crystal	symmetry	system	method	remark	result	experiment
bare TiN(100)	-	surface N atom (bonded to 5 Ti, and to Hf of the adsorbate; 0.2 Å above the adsorbate-free surface's top heavy atom) beside the adsorbed product of the step Hf(NEtMe)4 → Hf(NEtMe)3* + NEtMe*, coverage 0.86 per nm²	r2SCAN on r2SCAN+rVV10 geometries	the product may have lower forms; the hole is probably overscreened in this small cell	atoms-in-molecules (AIM) charge on N with the core vacancy present and its charge counted -1.54 e	-
gas-phase dissociation AcOEt⁺ → CH3C(O)OCH2⁺ + CH3	-	parent molecule: ethyl acetate	ωB97M-V//ωB97X-D3(BJ)	not checked against measurements	dissociation energy D_0 1.05 eV	-
rock salt Al0.75Sc0.25N with In on 2.08% of the cation sites	-	stress-free, one quasi-random Al35Sc12InN48 cell	r2SCAN+rVV10	not checked against measurements	lattice parameter a 4.185 Å	-
AlF2I* on Al/Ir-terminated IrAl(110)	-	-	rev-vdW-DF2	this method missed its lab check; a pose with a barely broken bond is lower; some starts fell apart, so it may be short-lived	Ead (negative = bound) -2.63 eV; formation energy taking Al(s), HF(g), HI(g) and H2(g) as the reference states -6.01 eV	-
monoclinic HfO2	P2_1/c, no. 14	V_O-Nb_Hf complex, 4-coordinate O site, mean O–Hf bond length 2.20 Å, spin-only moments 1 μB (charge -2) and 2 μB (charge -3), charge -3 in a higher-lying local minimum	HSE06 hybrid DFT	one charge would lose its carrier to a band; the host also self-traps holes; such values missed their lab check	PL FWHM (0 K, hole capture, initial charge -3) 0.44 eV	-
AlBr2Cl_ads → AlBrCl_ads + Br_ads on aluminum-terminated Al3Ti(110)	-	-	RPBE//rev-vdW-DF2	-	intrinsic activation energy of the surface step, from the adsorbed reactant 0.14 eV; ETS relative to the gas-phase reactant -1.12 eV	-
a-In–Ga–Zn–O with cation ratio In:Ga:Zn = 4:2:3	-	O atom (bonded to 3 In and 1 Zn; 2.86 Å from the defect) at interstitial H (charge -1; as a hydroxyl; nearest metals Zn at 2.4 Å, Zn at 2.6 Å, Ga at 2.7 Å, In at 2.8 Å and In at 2.8 Å)	HSE06 on r2SCAN geometries	such values missed their lab check; a learned potential made the glass; metals trap two of the electrons, and in HSE06 such forms are almost never as stable as charge +1	¹⁷O quadrupole coupling C_Q (eQV_zz/h) 2.49 MHz	-
Si(100)-(2×1), with one NH2 and one H on each dimer, and every NH2 on the same side of the row	-	band of the N-H stretch of weakly hydrogen-bonded NH bonded to Mo and Si (one mode per cell) at the reacting site after the step N-H* + MoO2Cl2 → N-MoO2Cl* + HCl, 1.2 nm² cell	rev-vdW-DF2	the product may have lower forms	mean bond distance of the stretching bonds 1.048 Å	-
gas-phase reaction Mo((CH3)3CN)2Cl2 → Mo((CH3)3CN)Cl2 + (CH3)3CN	-	-	PBE0-D3(BJ)	not checked against measurements; a species has a lower, rearranged form	enthalpy of reaction at 298 K 417.0 kJ/mol; reaction entropy change, ΔSr, at 298 K and 1 bar 224 J/(mol K)	-
a-In–Ga–Zn–O with cation ratio In:Ga:Zn = 2:1:1	-	Ga atom (with a share of the trapped electrons; neighbours O at 1.86, 1.91 and 1.97 Å; nearest metal Ga at 2.63 Å; 1.52 Å from the defect) at an O vacancy (charge 0; the missing O was bonded to 2 Ga and 1 Zn; nearest metals Ga at 1.4 Å, Ga at 1.5 Å, Zn at 2.1 Å, Ga at 2.8 Å and Ga at 3.7 Å)	HSE06 ΔSCF on r2SCAN geometries	not checked against measurements; a learned potential made the glass	Ga 2p core-level binding energy shift relative to the Ga average in the defect-free film -0.33 eV	-
short-circuited thin-film capacitor of (001)-oriented P4mm PbTiO3 contacted by the SrO planes of two SrRuO3(001) electrodes	-	17 cation planes thick, ending in TiO2, cubic perovskite SrRuO3 strained to fit the film, abrupt single-domain model, with Sn in place of all the outermost cations at its top interface, polarized toward the top interface, planes counted from the interface that the polarization points away from	r2SCAN+rVV10	not checked against measurements	out-of-plane polar cation–anion displacement in cation layer 7 0.13 Å; out-of-plane polar cation–anion displacement in cation layer 8 0.15 Å; out-of-plane polar cation–anion displacement in cation layer 9 0.13 Å; out-of-plane polar cation–anion displacement in cation layer 10 0.15 Å; out-of-plane polar cation–anion displacement in cation layer 11 0.13 Å; out-of-plane polar cation–anion displacement in cation layer 12 0.15 Å	-
zinc-blende ZnS	F-43m	P on S's site, in its lowest form at each charge	DD-r2SCAN	not checked against measurements	(0/1-) thermodynamic transition level above the valence band edge 1.07 eV; d(ET − EV)/dp, 0/-1 level -9 meV/GPa; pressure coefficient of the (0/-1) transition level relative to the conduction band, as depth below the CBM 70 meV/GPa	ZnS (phase not stated): defect level above the valence band = 550 meV (for P, acceptor)
bare (110) face of RuAl	-	C atom (bonded to H, N and 2 C; one of 2 alike) of intact adsorbed SiH3(NiPr2), surface concentration Γ = 1.00 nm⁻²	r2SCAN on r2SCAN+rVV10 geometries	at best metastable, as a reacted form is lower	atoms-in-molecules (AIM) charge on C in the ground state 0.43 e; atoms-in-molecules (AIM) charge on C with the core vacancy present and its charge counted -0.68 e; ΔN_Bader of the adsorbate (core-hole state minus ground state, overestimates charge transfer) 0.38; initial-state C 1s CLS range over like atoms (max − min) 0.32 eV	-
B2 NiAl	Pm-3m	In on Al's site	RPBE	not checked against measurements	trace of the relaxation volume tensor 8.0 Å^3; slope of the defect formation energy versus biaxial strain in the (001) plane (tensile positive) -51 meV/%; strain coefficient of the formation energy for uniaxial stress along [100], tension positive -15 meV/%	-
gaseous MoCp2F2⁺	-	doublet, cation of: bis(cyclopentadienyl)difluoromolybdenum	ωB97X-D3(BJ)	-	θ(F–Mo–F) 85 deg	-
net deposition reaction MoF6 (g) + 3⁄2 CH3OH (g) -> Mo (s) + 3⁄2 CO (g) + 6 HF (g)	-	-	CCSD(T) with measured sublimation enthalpies	-	ΔH_298K for the reaction 0.35 eV	-
amorphous InGaZnO4	-	O atom (bonded to 1 Ga and 2 Zn; 1.67 Å from the defect) at interstitial H (charge -1; as a hydroxyl; nearest metals Zn at 2.4 Å, Ga at 2.5 Å, Ga at 2.7 Å, Zn at 2.9 Å and Zn at 2.9 Å)	r2SCAN meta-GGA	not checked against measurements; a learned potential made the glass; it may ionize in a larger cell; metals trap two of the electrons, and in HSE06 such forms are almost never as stable as charge +1; without the cell's charged background, about 0.2 eV higher per unit of positive charge; with the core hole its sign may differ	O 1s XPS binding energy shift (initial-state approximation) referenced to the mean of all O sites in the defect-free film 0.37 eV; initial-state O 1s core-level binding energy shift relative to the same atom in the defect-free structure 0.42 eV	-
gas-phase dissociation 1-C4F8⁻ → CF3CF2CFCF + F⁻	-	parent molecule: octafluoro-1-butene	ωB97M-V//ωB97X-D3(BJ)	not checked against measurements	dissociation energy D_0 2.55 eV	-
amorphous HfO2 film on amorphous SiO2	-	Si atom (bonded to 4 O at 1.60 to 1.64 Å; 7.4 Å from the defect's centre; 1.5 Å into the amorphous SiO2 from the interface) at interstitial H (charge +1; 5.7 Å into the amorphous SiO2 from the interface) in a stack	HSE06 ΔSCF	atoms' shifts narrowly missed their lab check; one small model of the interface; the frozen core made Si's shifts 12% too large in test molecules	Si 2p chemical shift relative to the same atom in the absence of the defect 0.27 eV	-
glassy In2O3	-	O atom (bonded to 3 In; to 4 In without the defect; 3.90 Å from the defect) at an O vacancy (charge +2; the missing O was bonded to 4 In; nearest metals In at 2.1 Å, In at 2.2 Å, In at 2.3 Å, In at 2.7 Å and In at 3.5 Å)	r2SCAN meta-GGA	such values missed their lab check; a learned potential made the glass; the structure isn't a minimum in HSE06; includes a lasting rearrangement of the glass	¹⁷O quadrupole coupling C_Q (eQV_zz/h) -2.08 MHz; asymmetry parameter η of the electric field gradient tensor 0.88	-
Se divacancy (both sites in one atomic plane) in a puckered SnSe monolayer in vacuum	-	-	r2SCAN+rVV10	one charge is never the lowest in HSE06 (negative U); an unsure charge correction; such values missed their lab check	(1-/2-) thermodynamic transition level above the valence band edge 0.98 eV; (1-/2-) thermodynamic transition level below the conduction band edge 0.41 eV; ε(-1/-2) vs. vacuum -3.67 eV	-
Cu–Xe pair (neutral atoms, isolated)	-	lowest state identified, atoms colliding head-on, vs. initial relative kinetic energy	scalar-relativistic ωB97M-V	not checked against measurements	classical turning point at 1000 eV 0.640 Å; classical turning point at 3000 eV 0.4581 Å	-
clean (0001) surface of ruthenium	-	tetrakis(dimethylamido)titanium adsorbed on a full inhibitor layer of acetylacetone (enol) (bound by Hacac → C5H7O2* + ½ H2; 2.5 per nm²), less one molecule per cell,, 1.57 nm² supercell	r2SCAN+rVV10	-	nearest-neighbor distance from the molecule's H to surface Ru 2.37 Å; precursor Ti height above the top non-hydrogen atom of the undisturbed layer 2.6 Å; net Bader charge of the adsorbed molecule 0.02 e	-
clean (111) surface of copper	-	tetrakis(dimethylamido)hafnium adsorbed on a full inhibitor layer of CF3COOH (bound by CF3COOH → C2O2F3* + ½ H2; 6.1 per nm²), lateral cell area 1.48 nm², under 10 Pa of gas	transition-state theory on rev-vdW-DF2//r2SCAN+rVV10	not checked against measurements; the adsorbed precursor is ionized, so this holds only at about one per cell; with estimated vibrations	log10(equilibrium coverage) of the molecularly adsorbed species at 250 °C, as a fraction of sites and with reactions neglected -6.9	-
the aqueous conversion of [Cu(C3H2O4)(OH)(H2O)2]⁻ (square pyramidal, doublet, ligand bound by 2 carboxyl O) to [Cu(C3H2O4)(OH)(H2O)]⁻ (square planar, doublet, ligand bound by 2 carboxyl O)	-	balanced by liquid water; ligand, in any protonation state: malonate	r2SCAN-D4/SMD//B3LYP-D4 with no outer waters	not checked against measurements	standard Gibbs energy change (ΔG°, 25 °C) -1.8 kJ/mol	-
SiO2 on Si(001) (model 3)	-	interstitial H (charge +1; 0.5 Å into the amorphous SiO2 from the interface; nearest its centre are H at 0.0 Å, Si at 1.5 Å and O at 2.4 Å) in a stack	PBEsol on HSE06 geometries	atoms' shifts narrowly missed their lab check; one small model of the interface; includes a wider rearrangement of the stack	initial-state ΔBE(Si 2p) due to the defect (single atom, lower ΔBE of 2 site types 3.1 Å from defect center) 0.92 eV; defect-induced initial-state Si 2p binding-energy shift for one atom 3.1 Å from the defect center (higher-valued of 2 site types at that distance) 1.43 eV; defect-induced initial-state ΔEB(O 1s) for one atom at a distance of 3.1 Å from the defect center 0.32 eV; defect-induced initial-state Si 2p binding-energy shift averaged over 2 atoms 3.2 Å from the defect center 0.35 eV; defect-induced initial-state ΔEB(Si 2p) for one atom at a distance of 3.3 Å from the defect center 0.37 eV; defect-induced initial-state ΔEB(O 1s) for one atom at a distance of 3.4 Å from the defect center 0.30 eV	-
amorphous SiO2 with 4.1 OH/nm²	-	reaction imidazole → N2C3H3* + H* (by N-H scission, opening one of the surface's Si-O bonds), lateral cell area 1.45 nm², under 10 Pa of gas	transition-state theory on ωB97M-V//r2SCAN+rVV10	r2SCAN+rVV10 missed its lab check on sticking probabilities; one patch of a glass that a learned potential made; the product can fall back, so it assumes a further step that takes 1 s; the slab has a lower form; with estimated vibrations	log10 of the net rate per site in s⁻¹ at 150 °C, ignoring competing reactions -15.5; log10 of the net rate per site in s⁻¹ at 250 °C, ignoring competing reactions -12.7; log10 of the net rate per site in s⁻¹ at 350 °C, ignoring competing reactions -12.9; log10 of the net rate per site in s⁻¹ at 450 °C, ignoring competing reactions -13.2	-
amorphous sp²-bonded BN	-	reaction B-N + H2 → B-H + H-N of one molecule with one B-N bond, mean over 3 typical bonds	rev-vdW-DF2 on r2SCAN+rVV10 geometries	the same calculation in r2SCAN+rVV10 missed its lab check on reaction energies; the glass is a bond-switching model; at some sites the attacked bond doesn't fully break	ΔEr with respect to the isolated gas molecule and the empty glass host (exothermic if < 0) 0.49 eV	-
AlCpCl2 adsorbed on Al/Co-terminated CoAl(110)	-	-	RPBE//rev-vdW-DF2	the same calculation in rev-vdW-DF2 missed its lab check	Ead (negative = bound) -1.30 eV; formation energy taking Al(s), CH4(g), HCl(g) and H2(g) as the reference states 3.12 eV	-
cubic Y2O3	Ia-3	vacancy of O, charge -1, spin 1/2, about C1 symmetry, nucleus: O with 4 Y at 2.24 to 2.30 Å, 4.32 Å from the atom with the most spin	r2SCAN on HSE06 geometries	in a test radical the isotropic part was over 25% off the all-electron value	¹⁷O Fermi contact term -11.3 MHz; anisotropic part b of the ¹⁷O hyperfine interaction (A∥ = a_iso + 2b) -2.21 MHz	-
amorphous Ta2O5 with 4.7 OH per nm², carrying the product of Mo(CO)6 → Mo(CO)5* + CO	-	reaction Mo(CO)5* + H2 → Mo(CO)4(H2)* + CO, 1.27 nm² cell	HSE06-D3(BJ)//r2SCAN+rVV10	not checked against measurements; one patch of a glass that a learned potential made; the ligand could probably leave far faster unaided; the reference surface relaxed to a lower form; the saddle may be that of another motion; the slab has a lower form	ΔETS (vs. separated reactants) 0.86 eV	-
Ca–Bi pair (neutral atoms, isolated)	-	lowest state identified, atoms colliding head-on, vs. initial relative kinetic energy	scalar-relativistic LDA	not checked against measurements	classical turning point at 300 eV 0.900 Å; classical turning point at 1000 eV 0.647 Å; classical turning point at 3000 eV 0.4555 Å	-